DFT results

BaLa5O8 in I-4 by r2SCAN → density 7.170 g/cm3, mean NN distance 2.457 Å, a 7.738 Å, unit-cell parameter c 7.425 Å, average of the 9 shortest interatomic distances from the O site 2.754 Å
rhombohedral CoInS2 in R-3m, #166, in the AuCoS2 lattice by HSE06 → calculated bandgap 0.00 eV
Cs2NbBr2I4 in I4/mmm by SevenNet-0 (machine-learned potential) → formation energy from the elements -1.27 eV/atom
hexagonal GaZnNb in P6_3/mmc, #194 by r2SCAN → electronic DOS in a window of about ±0.2 eV centered on the Fermi energy 0.735 states/eV per atom
monoclinic Co2Ni3 in C2/c, #15 by BEEF-vdW → electronic DOS in a window of about ±0.2 eV centered on the Fermi energy 1.164 states/eV per atom, spin polarisation near the Fermi level -72.20 %, largest local spin magnetic moment μ_spin 1.704 Bohr magnetons
orthorhombic CrMo3WC5 in Amm2, #38 by PET-OMat-S (machine-learned potential) (remark: without LO-TO splitting) → ω_max(Γ) 662 cm-1
cubic CdMgRb2F6 in Fm-3m, #225, (001) plane strained biaxially by -1% by HSE06 → calculated bandgap 7.30 eV
MgPb3S4 in C2/m by r2SCAN → directional harmonic mean hole mass ⟨1/m_h*⟩⁻¹ 0.247 m₀